Calculated properties

At the r²SCAN level, Sc6PdC4 in Cmcm, No. 63 shows a reflectivity at 450 nm of 42 %, a reflectivity at 550 nm of 49 %, a reflectivity at 633 nm of 48 % and a reflectivity at 650 nm of 47 %.

At the r²SCAN level, NbCo4Ru in F-43m, No. 216 shows a reflectivity at 450 nm of 54 %, a reflectivity at 550 nm of 60 %, a reflectivity at 633 nm of 58 % and a reflectivity at 650 nm of 59 %.

At the r²SCAN level, Ni2PdSe4 in P-1, No. 2 shows a reflectivity at 450 nm of 49 %, a reflectivity at 550 nm of 57 %, a reflectivity at 633 nm of 58 % and a reflectivity at 650 nm of 59 %.

According to r²SCAN, Ba2Pt4CuGa3 in P-4m2, No. 115 has a reflectivity at 450 nm of 46 %, a reflectivity at 550 nm of 53 %, a reflectivity at 633 nm of 56 % and a reflectivity at 650 nm of 56 %.